Simulation summary

We ran HSE06 on PbTiAs2O8 [C2/m, No. 12] (+4.5% isotropic strain within the (010) plane) and found that its average volume per atom is 15.3 Å³/atom.
When Nb2Fe3Co [P63/mmc] (at 8 GPa) is calculated with MACE-MPA-0 (machine-learned potential), the average volume per atom is 12.6 Å³/atom.
We ran LDA+U on Sr2UCdO6 [Fm-3m] and found that its average volume per atom is 14.9 Å³/atom.
When NiCoSe3 [Cmc21, No. 36] is calculated with r2SCAN, the average volume per atom is 16.8 Å³/atom.
We ran PET-MAD-S 1.6 (machine-learned potential) on LuCuZnAs2 [P3m1, No. 156] and found that its average volume per atom is 18.7 Å³/atom.
When Hg2Zn4SSe5 [Cm, No. 8] is calculated with HSE06, the average volume per atom is 24.5 Å³/atom.
We ran PBEsol on PtCuF4 [Immm, No. 71] (uniaxial strain ∥ [100]: +1.5%) and found that its average volume per atom is 13.1 Å³/atom.
When HMnOI [Cmc21] is calculated with r2SCAN, the average volume per atom is 17.0 Å³/atom.
We ran r2SCAN+D3(BJ) on sulfurous dichloride [P21/c, No. 14] (under 2 GPa pressure) and found that its average volume per atom is 20.2 Å³/atom.
We ran PET-OMat-S (machine-learned potential) on IrCo8 [I4/mmm, No. 139] (under 12 GPa pressure) and found that its average volume per atom is 10.2 Å³/atom.
When RuAs4 [C2221] is calculated with r2SCAN+D3(BJ), the average volume per atom is 18.6 Å³/atom.
We ran r2SCAN on TaW5Mo [Fmm2, No. 42] (-3% isotropic strain within the (001) plane) and found that its average volume per atom is 15.6 Å³/atom.
When GeSSe [Ima2] is calculated with r2SCAN+D3(BJ), the average volume per atom is 27.8 Å³/atom.
We ran PBEsol on Sc3In2Al2N7 [R3m] and found that its average volume per atom is 10.7 Å³/atom.
We ran r2SCAN on UCu2P2O10 [C2/m, No. 12] (+3% isotropic strain within the (010) plane) and found that its average volume per atom is 13.6 Å³/atom.
We ran PBEsol on TaCoSi [Pnma, No. 62] and found that its average volume per atom is 12.9 Å³/atom.
When Zr5NiZn4 [P4/mmm, No. 123] is calculated with MACE-MPA-0 (machine-learned potential), the average volume per atom is 18.1 Å³/atom.
When Nb2W5 [R-3m, No. 166] (-1% isotropic strain within the (11-20) plane) is calculated with PBEsol, the average volume per atom is 16.0 Å³/atom.
We ran PBEsol on KAlSeS [P-1] (P-1 order with 43% unlike pairs) and found that its average volume per atom is 27.8 Å³/atom.
When carbon diselenide [Cmce, No. 64] is calculated with HSE06+D3, the average volume per atom is 32.9 Å³/atom.
We ran MEAM (force field) on MnCo7 [Fm-3m] (at 9 GPa) and found that its average volume per atom is 10.6 Å³/atom.
When Ta2W3Nb2 [R-3m, No. 166] is calculated with HSEsol+SOC, the average volume per atom is 16.5 Å³/atom.
We ran r2SCAN+D3(BJ) on C5H4F2OS2 [C2/c, No. 15] (+0.5% isotropic strain within the (100) plane) and found that its average volume per atom is 12.9 Å³/atom.
We ran PBEsol on Ta4VMn5 [P4/mmm, No. 123] (-1% isotropic strain within the (001) plane) and found that its average volume per atom is 13.2 Å³/atom.
We ran PBEsol on Pd2Sn3Pb [Pn-3m, No. 224] and found that its average volume per atom is 23.1 Å³/atom.
We ran rigid-ion Morse (force field) on calcium magnesium dioxide [Pmmn, No. 59] and found that its average volume per atom is 11.6 Å³/atom.
We ran r2SCAN on Ca2BiInS5 [Cmc21] and found that its average volume per atom is 23.7 Å³/atom.
When SrGaTaSe5 [C2/c] is calculated with mBEEF, the average volume per atom is 27.4 Å³/atom.
When Ag2InO4 [I41/a, No. 88] is calculated with r2SCAN, the average volume per atom is 12.0 Å³/atom.
When SnGe2SeTe2 [Cm, No. 8] is calculated with PET-OMAD-S (machine-learned potential), the average volume per atom is 26.2 Å³/atom.
When Re3Ge [Pm-3n, No. 223] is calculated with vdW-DF, the average volume per atom is 15.6 Å³/atom.
When ordered Sr0.5Ca0.5CuAs [P-3m1, No. 164] (uniaxial strain ∥ [0001]: -1.5%) is calculated with PET-OMAD-S (machine-learned potential), the average volume per atom is 20.3 Å³/atom.